{"compound": "Zr2S3Se", "system": "sheet", "method": "r2SCAN-L", "harmonic mean of the directional hole effective masses [m₀]": 0.263}
{"compound": "Ca₅MgTe₅S", "space_group": "Cm", "method": "AM05", "harmonic mean of the directional hole effective masses [m₀]": 0.388}